DFT results

the study of adsorption in the RPA (on RPBE's orbitals and structures) gives Tc$_{2}$Ti(1 1 0) in #139 (sites: 2) an energy of CO on one atom less that at its best other site, in the RPA of 0.22 eV.

DFT-r2SCAN predicts that CaP$_{4}$Ru$_{6}$(0001) in #187 (remark: on the CaRu3P side of (0001), next to Ru) has a barrier to splitting adsorbed N2 in r2SCAN of 1.22 eV and a transition-state energy for splitting N2 in r2SCAN of -0.341 eV.

r2SCAN+rVV10 predicts that CuRbTe$_{2}$ in #129 has a shear modulus of 13 GPa and a Young's modulus of 34 GPa.

DFT-r2SCAN predicts that As$_{2}$Ba$_{4}$Se in #122 (NM calculation) has a formation energy of -1.67 eV per atom.